{"formula": "carbon as an interstitial impurity at the asymmetric 35.4° Σ27 boundary (1 -4 1)∥(-11 -4 5) of bcc molybdenum", "case": "site ranked 36 of 67 from the most stable by a learned potential, 0.79 solute atoms per nm²", "xc": "PBEsol + Landauer transport", "remark": "the same calculation in r2SCAN missed its lab check on pure metals' clean boundaries", "specific resistance added to the clean boundary's [fΩ m²]": 0.033, "specific resistance [fΩ m²]": 0.942, "mean electron reflection probability (incident from the (1 -4 1) grain) [%]": 54.6, "mean electron reflection probability (incident from the (-11 -4 5) grain) [%]": 53.9, "Landauer conductance per area [×10¹⁵ S/m²]": 0.5761}
{"formula": "B impurity in the coherent twin boundary (Σ3 [1-10](111) symmetric tilt) of FCC Cu", "case": "interstitial, 3.01 solute atoms per nm²", "xc": "PBEsol + Landauer transport", "remark": "the same calculation in r2SCAN missed its lab check on pure metals' clean boundaries; the solute hardly binds there; the solute's site lies off the boundary plane; may not be converged", "specific resistance added to the clean boundary's [fΩ m²]": 0.182, "specific resistance [fΩ m²]": 0.209, "mean electron reflection probability [%]": 18.9, "Landauer conductance per area [×10¹⁵ S/m²]": 0.9034}